[r²SCAN] tetragonal Ca₂IrInC (space group P4/mmm) (remark: metallic, and in good metals electrons carry most of the heat): bulk/shear modulus ratio = 1.78, longitudinal sound velocity v_L = 4.72 km/s, transverse elastic wave velocity v_t = 2.68 km/s, mean acoustic wave velocity = 2.97 km/s, Debye temperature = 324 K, theoretical minimum κ_L = 0.75 W m⁻¹ K⁻¹
[r²SCAN] monoclinic Y₃BiS₆ (space group P2₁/m): average net Bader charge per Y atom = 2.04 e, average net Bader charge per Bi atom = 1.43 e, average net Bader charge per S atom = -1.26 e
[r2SCAN+rVV10 shifted to the HSE06 gap] TlAuTc2O8 (space group C2/m): calculated absorption onset energy minus bandgap = 0.05 eV, direct absorption onset at α = 10 μm⁻¹ = 2.14 eV, α_dir(589 nm) = 4.9 per μm, theoretical maximum power conversion efficiency of a 0.5 μm thick solar cell from direct absorption = 27.8 %
[r2SCAN+rVV10] rhombohedral calcium triflate (CaC₂S₂O₆F₆) (space group R3̄): EFG V_zz (S) = -0.52 ×10²¹ V/m², EFG asymmetry parameter η at the S site = 0.00, modulus of the sulfur nuclear quadrupole coupling e²Qq/h = 0.870 MHz, highest ν_NQR(S) = 0.435 MHz, EFG V_zz (O) = 12.2 ×10²¹ V/m², EFG asymmetry parameter η at the O site = 0.23
[r2SCAN+U] Mn4SnH2Si4B2O18 (space group P-1): bulk modulus K = 119 GPa
[r²SCAN] cuprokalininite (copper thiochromite): Im ε_inter at ħω = 0.5 eV = 36, Im ε_inter at ħω = 0.75 eV = 8.5, Im ε_inter at ħω = 1 eV = 3.1, Im ε_inter at ħω = 1.25 eV = 3.3, Im ε_inter at ħω = 1.5 eV = 3.4, Im ε_inter at ħω = 2 eV = 6.3
[r²SCAN] monoclinic Co₄Al₅Si (space group C2/m): cell volume per atom = 13.0 Å³/atom
[r²SCAN] tetragonal MoSi (space group P4/nmm): plasma frequency ω_p = 3.82 eV, root mean square (RMS) electron velocity on the Fermi surface = 5.23 ×10⁵ m/s, product of electrical resistivity ρ and carrier mean free path λ = 18.3 ×10⁻¹⁶ Ω m², smallest principal plasma frequency = 3.46 eV, maximum plasma energy ħω_p = 4.00 eV, ρλ along the most favorable axis = 16.9 ×10⁻¹⁶ Ω m²
[r²SCAN] orthorhombic Y₂Ni₂Si₃ (space group Cmcm): perceptual lightness L* = 76, CIE a* = -2, CIELAB b* = 5, CIELAB chroma C* = 6
[r²SCAN] tetragonal Mn₅B₂As (space group I4/mcm): product of resistivity and electron mean free path along the least favourable axis = 17.7 ×10⁻¹⁶ Ω m², spin polarisation of the current = 3 %
[r²SCAN] hexagonal LaRhPt (space group P6̄m2): average imaginary part of the interband relative permittivity (800–2500 nm) = 24
[r²SCAN] orthorhombic KGd₂AgS₄ (space group Cmcm): largest magnetic moment from the spin density integrated over an atomic sphere = 6.96 μ_B, energy of the lowest competing magnetic order relative to the lowest altermagnetic order = -3.1 meV per magnetic atom
[r2SCAN+U] monoclinic Sr₂Cu(BO₃)₂ (space group C2/m): EFG V_zz (Sr) = 5.52 ×10²¹ V/m², EFG asymmetry parameter η at the Sr site = 0.02, modulus of the strontium nuclear quadrupole coupling e²Qq/h = 40.7 MHz, highest ν_NQR(Sr) = 6.78 MHz, EFG V_zz (Cu) = -8.54 ×10²¹ V/m², EFG asymmetry parameter η at the Cu site = 0.19
[r²SCAN] monoclinic Ir₂Zn (space group Cm): iridium 5d density of states at the Fermi energy per eV per iridium atom = 0.87, zinc 3d density of states at the Fermi energy per eV per zinc atom = 0.018
[r²SCAN] Cs2(AsF6)Cl (space group R-3m): valence-band separation E_v1 − E_v2 = 0.00 eV
[r2SCAN+rVV10] trigonal SrHgPaCl₆ (space group P3̄1c): Pa local moment = 0.93 μ_B
[HSE] NiIn2GeO6 (space group R3): calculated electronic band gap = 3.24 eV
[r²SCAN] orthorhombic TbIrGe (space group Pnma): average imaginary part of the interband relative permittivity (800–2500 nm) = 23
[r²SCAN] monoclinic AuV₃O₉ (space group C2/c): ⟨V_Bader⟩(Au) = 16.8 Å³, ⟨V_Bader⟩(V) = 7.8 Å³, ⟨V_Bader⟩(O) = 17.5 Å³
[HSE] monoclinic C₅H₁₁KO₈S (space group P2₁): calculated electronic band gap = 7.15 eV
[r2SCAN+U] triclinic MnFe₂(PO₄)₂·2H₂O (space group P1̄): cell volume per atom = 9.3 Å³/atom
[r²SCAN] cubic HfMnCo₂ (space group Fm3̄m): C11 = 246 GPa, C12 = 127 GPa, C44 = 102 GPa
[r²SCAN] monoclinic Pd₃InAl (space group P2₁/m): modulus of the aluminum nuclear quadrupole coupling e²Qq/h = 11.0 MHz, highest ν_NQR(Al) = 3.25 MHz
[r²SCAN] triclinic Sm₂Mn₃Sb₄S₁₂ (space group P1̄) (remark: 4f levels left out; 4f moments left out): calculated volume deformation potential of the minimum direct band gap = 3.32 eV, logarithmic volume derivative of the magnetic moment = 0.10, bulk modulus −V(∂P/∂V) = 43.3 GPa
[r²SCAN] rhombohedral Zr₃C (space group R3̄m): elastic shear modulus = 46.4 GPa, modulus of elasticity = 123 GPa, Poisson's ratio ν = 0.32, ρ = 6.28 g/cm3, bulk modulus −V(∂P/∂V) = 113 GPa, universal anisotropy index A^U = 3.5
[r²SCAN] orthorhombic Ta₆Rh₅Pd (space group Immm): density of states at the Fermi level with spin-orbit coupling = 0.68 per eV per atom
[r2SCAN+rVV10] monoclinic K₂Bi₈S₁₃ (space group C2/m): cell volume per atom = 26.8 Å³/atom
[r²SCAN] tetragonal Hf₂Ni₂Sn (space group P4₂/mnm): formation energy per atom = -0.58 eV per atom
[r²SCAN] cubic ZrNi₄Pt (space group F4̄3m): bulk modulus K = 217 GPa
[r²SCAN] Nb2CSe (space group P63/mmc): cell volume per atom = 14.9 Å³/atom
[HSE] monoclinic nickel(III) phosphate (NiPO₄) (space group C2): calculated electronic band gap = 0.99 eV
[r2SCAN+rVV10] orthorhombic Ba₂SrBi₂ (space group Ibam): electron effective mass for density of states calculations = 0.19 m_0, conduction-band effective DOS at 300 K = 2e+18 cm^-3, splitting between the lowest and second-lowest conduction bands = 0.36 eV, effective mass of a hole (m*_h) = 0.41 m_0, valence band DOS mass = 0.50 m_0, valence-band effective DOS at 300 K = 9e+18 cm^-3